{"formula": "rhombohedral Sb1 Sn1", "sg": "R3m, No. 160", "case": "in the BiSb lattice", "xc": "SevenNet-0 (machine-learned potential)", "frequency of the lowest Γ-point optical mode (negative values denote imaginary frequencies) [cm-1]": 93.64}
{"formula": "HP-Bi2O3", "sg": "P31c, No. 159", "xc": "PET-OMat-S+D3(BJ) (machine-learned potential)", "frequency of the lowest Γ-point optical mode (negative values denote imaginary frequencies) [cm-1]": 46.85}
{"formula": "tetragonal Ag1 Ir7", "sg": "P4/mmm, No. 123", "case": "biaxial ε_∥ = -1.5%, (110) plane", "xc": "GFN1-xTB (tight binding)", "total energy per atom referenced to zero strain [meV/atom]": 6.711, "average in-plane normal stress (+ tensile, − compressive) [GPa]": -4.951}
{"formula": "cubic Bi1 Br6 Cs2 Li1", "sg": "Fm-3m, No. 225", "xc": "PBEsol", "atomic volume [A^3/atom]": 33.9}
{"formula": "tetragonal La5 Na1 S8", "sg": "I-4, No. 82", "xc": "PET-OMat-S+D3(BJ) (machine-learned potential)", "bulk modulus [GPa]": 70}
{"formula": "RbScTe2", "sg": "R-3m", "xc": "PBEsol", "harmonic average of the effective mass of holes over crystal directions [m_0]": 0.270, "G_Hill [GPa]": 19.22, "VRH Young's modulus [GPa]": 48.19, "elastic modulus C11 [GPa]": 58.81, "elastic modulus C12 [GPa]": 17.07}
{"formula": "orthorhombic Ge1 Hf1 O8 Pb2", "sg": "Pmmm, No. 47", "xc": "PET-MAD-S 1.6 (machine-learned potential)", "atomic volume [A^3/atom]": 12.5}
{"formula": "rhombohedral As2 Ga5 P1 Sb2", "sg": "R3m, No. 160", "xc": "r2SCAN", "formation energy [eV atom⁻¹]": -0.32}
{"formula": "cubic BAs", "case": "[110] axis strained by +1.6%, remaining dimensions unchanged", "xc": "r2SCAN", "frequency of the lowest Γ-point optical mode (negative values denote imaginary frequencies) [cm-1]": 678.8}
{"formula": "tetragonal Cl2 F1 Rb1", "sg": "P4/mmm, No. 123", "case": "[100] axis strained uniaxially by +0.5%", "xc": "HSE06", "atomic volume [A^3/atom]": 28.0}
{"formula": "CuAlSSe", "sg": "I212121", "xc": "HSE06", "atomic volume [A^3/atom]": 20.2}
{"formula": "wurtzite GaN", "xc": "RPA@r2SCAN", "formation energy [eV atom⁻¹]": -0.64, "expt.": "formation enthalpy = -37.7 kcal/mol (standard heat of formation extracted from N2 equilibrium pressure curve, equilibrium N2 pressure)"}